{"compound": "the reaction CHCHCCHO* → CHCHCCO* + H* on Ir(100)", "method": "RPBE//rev-vdW-DF2", "barrier height from the adsorbed reactant to the transition state [eV]": 0.48}
{"compound": "reaction SiH₄* → SiH₃* + H* on Ni/Si-terminated NiSi(111) precovered with 1.9 (EtCp) per nm²", "system": "supercell area of 1.54 nm²", "method": "optB88-vdW//rev-vdW-DF2", "remark": "the same calculation in rev-vdW-DF2 missed its lab check on clean surfaces' barriers; an adsorbed state may be short-lived; the saddle has no imaginary mode on a rigid slab", "barrier height from the adsorbed reactant to the transition state [eV]": 0.30}
{"compound": "reaction Ru(Me-amd)2(CO)2* → Ru(Me-amd)(CO)2* + Me-amd* on Ru(10-15) precovered with 23.6 B per nm²", "system": "1.69 nm² cell, Me-amd: N,N'-dimethylacetamidinate", "method": "optB88-vdW//rev-vdW-DF2", "remark": "the same calculation in rev-vdW-DF2 missed its lab check on clean surfaces' barriers; the search may have missed a lower arrangement of the layer; the barrier may be too low, as DFT didn't follow the whole path", "barrier height from the adsorbed reactant to the transition state [eV]": 1.40, "reverse activation barrier from the separately adsorbed products [eV]": 5.49, "ETS relative to the gas-phase reactant [eV]": -2.32}
{"compound": "the reaction Mo(NH3)P(PF3)2* → Mo(NH3)(PF3)2* + P* on Mo/N-terminated β-Mo2N(001)", "method": "RPBE//rev-vdW-DF2", "remark": "only an estimate, as no saddle converged", "barrier height from the adsorbed reactant to the transition state [eV]": 0.56}